DFT results

formula, theory, theoretical widest gap in the density of states around E_F [eV], theoretical occupied-unoccupied gap [eV], observed
chalcopyrite GaAgS2, HSE06@PBE, 2.028, 2.028, band gap 2.67 eV